Calculated properties

Task: estimate the HSE06 result for Ti2Ca2S3O3 [Fmm2] (remark: doubtful).
Answer: hole eff. mass (directional harmonic avg.) 0.472 m₀

Task: estimate the PBEsol+U+SOC result for LaOH [F-43m].
Answer: hole eff. mass (directional harmonic avg.) 1.383 m₀

Q: What does r2SCAN give for Ag4Ge2S4TeSe [Cm] (remark: doubtful)?
A: The hole eff. mass (directional harmonic avg.) is 0.269 m₀.

Task: estimate the SCAN+rVV10 result for CBr4 [I-42m] (at 1 GPa).
Answer: hole eff. mass (directional harmonic avg.) 1.232 m₀

Task: estimate the PBEsol result for Ca3In3Si2TaO14 [P321] (on the lattice of Ca3Ga3Si2TaO14) (remark: doubtful).
Answer: hole eff. mass (directional harmonic avg.) 1.188 m₀

Task: estimate the LDA result for AlN [Fm-3m] (+1.5% uniaxial strain along [001], other dimensions held).
Answer: hole eff. mass (directional harmonic avg.) 0.641 m₀

Q: What does r2SCAN give for the copper zinc scandium selenide CuZnScSe3 [Cm] (remark: doubtful)?
A: The hole eff. mass (directional harmonic avg.) is 0.674 m₀.

Task: estimate the r2SCAN+D3(BJ) result for SbICl6 [P-421m] (remark: doubtful).
Answer: hole eff. mass (directional harmonic avg.) 4.730 m₀

Q: What does r2SCAN+D3(BJ) give for C10H22MgN4O16P4 [P-1] (at 8 GPa) (remark: doubtful)?
A: The hole eff. mass (directional harmonic avg.) is 3.243 m₀.

Q: What does GLLB-SC give for BeAsP [Pna21]?
A: The hole eff. mass (directional harmonic avg.) is 0.580 m₀.

Q: What does TASK give for Ne [Im-3m] (remark: doubtful)?
A: The hole eff. mass (directional harmonic avg.) is 5.483 m₀.

Task: estimate the r2SCAN result for X2 phase Y2SiO5 (-2% biaxial strain in the (001) plane) (remark: doubtful).
Answer: hole eff. mass (directional harmonic avg.) 2.154 m₀

Task: estimate the r2SCAN+D3(BJ)-ATM result for C3H5N9 [P-1] (+3% biaxial strain in the (001) plane).
Answer: hole eff. mass (directional harmonic avg.) 5.611 m₀, strain energy Es 1.966 meV atom⁻¹ and ⟨σ∥⟩ (tension positive) 1.046 GPa

Task: estimate the r2SCAN result for SnSi2O6 [C222] (+2.4% biaxial strain in the (001) plane) (remark: doubtful).
Answer: hole eff. mass (directional harmonic avg.) 2.970 m₀

Q: What does r2SCAN+D3(BJ) give for GaAgP2Se6 [P-31c] (-1% biaxial strain in the (0001) plane) (remark: doubtful)?
A: The hole eff. mass (directional harmonic avg.) is 0.918 m₀.

Q: What does GLLB-SC give for C2H8IN [C2/m] (at 3 GPa) (remark: doubtful)?
A: The hole eff. mass (directional harmonic avg.) is 2.534 m₀.